First-principles data

1. SrCaCdBr₆ in P3̄1c, no. 163: r2SCAN+rVV10 shifted to the HSE06 gap refractive index perpendicular to the c axis at 589 nm 1.86, c-axis refractive index at 589 nm 1.85
2. Cu₂FeBr₄ in I4̄2m, no. 121: r2SCAN+U+rVV10 shifted to the HSE06 gap refractive index perpendicular to the c axis at 589 nm 2.14, c-axis refractive index at 589 nm 2.01
3. LiCo₂F₆ in P4₂nm, no. 102: r2SCAN+U shifted to the HSE06 gap refractive index perpendicular to the c axis at 589 nm 1.74, c-axis refractive index at 589 nm 1.49
4. Na₂(HF₂)F₂ in P2/m, no. 10: r2SCAN shifted to the HSE06 gap principal refractive index at 589 nm (axis inclined 48° to c) 1.27, b-axis refractive index at 589 nm 1.27, RI at 589 nm (vibration direction 27° from a) 1.61
5. Ag2SiTe3 in P21/c: r2SCAN+rVV10 shifted to the HSE06 gap principal refractive index at 589 nm (axis inclined 41° to c) 3.60, RI at 589 nm (vibration direction 13° from a) 3.87, b-axis refractive index at 589 nm 3.87
6. NpCm₂O₆ in P3̄m1, no. 164: r2SCAN shifted to the HSE06 gap refractive index perpendicular to the c axis at 589 nm 2.75, c-axis refractive index at 589 nm 2.45
7. CsTl₂Mn₃Cl₉ in R3̄m, no. 166: r2SCAN+U+rVV10 shifted to the HSE06 gap refractive index perpendicular to the c axis at 589 nm 1.92, c-axis refractive index at 589 nm 1.93
8. C₂₀H₂₆N₄O₆ in P1̄, no. 2: r2SCAN+rVV10 shifted to the HSE06 gap n(589 nm) at 52° from the b axis 1.50, RI at 589 nm (vibration direction 30° from a) 1.78, principal refractive index at 589 nm (axis inclined 42° to c) 1.83
9. Ca₂BiTaO₆ in Cmc2₁, no. 36: r2SCAN shifted to the HSE06 gap + spin-orbit coupling refractive index na at 589 nm 2.03, b-axis refractive index at 589 nm 1.97, c-axis refractive index at 589 nm 2.08
10. C₉H₁₄N₂O₆ in P2₁, no. 4: r2SCAN+rVV10 shifted to the HSE06 gap b-axis refractive index at 589 nm 1.52, RI at 589 nm (vibration direction 8° from a) 1.69, index of refraction at 589 nm almost perpendicular to the ab-plane 1.72
11. AgPtAuF₆ in P3̄1c, no. 163: r2SCAN shifted to the HSE06 gap refractive index perpendicular to the c axis at 589 nm 2.18, c-axis refractive index at 589 nm 2.03
12. KLi₃Pa₂Se₆ in C2/m, no. 12: r2SCAN+rVV10 shifted to the HSE06 gap principal refractive index at 589 nm (axis inclined 15° to c) 2.36, n(589 nm) at 20° from the b axis 2.55, RI at 589 nm (vibration direction 32° from a) 2.63
13. Pb₂(C₂O₄)Br₂ in C2/m, no. 12: r2SCAN+rVV10 shifted to the HSE06 gap RI at 589 nm (vibration direction 37° from a) 2.15, b-axis refractive index at 589 nm 2.25, principal refractive index at 589 nm (axis inclined 32° to c) 2.26
14. AuSbSe₃ in C2/m, no. 12: r2SCAN+rVV10 shifted to the HSE06 gap principal refractive index at 589 nm (axis inclined 6° to c) 2.14, b-axis refractive index at 589 nm 4.36, 589 nm index of refraction with vibration direction approximately normal to (100) 3.86
15. kovdorskite (Mg₂(PO₄)(OH)·3H₂O): r2SCAN shifted to the HSE06 gap principal refractive index at 589 nm (axis inclined 7° to c) 1.53, b-axis refractive index at 589 nm 1.54, 589 nm index of refraction with vibration direction approximately normal to (100) 1.55; vs expt.: refractive index = 1.542 (kovdorskite, at 589 nm, single value given for monoclinic crystal)
16. Ca10V6O25 in P-6: r2SCAN shifted to the HSE06 gap refractive index perpendicular to the c axis at 589 nm 1.95, c-axis refractive index at 589 nm 1.94